Computed values

DFT-r2SCAN predicts that a dilute Ge solute in MoSi (space group P4/nmm) has an enthalpy of solution of Ge substituting for Si of 0.14 eV, an E_sol(Ge_Si) at the solubility limit of 0.22 eV and a volume change per Ge atom substituting for Si of 2.3 Å^3.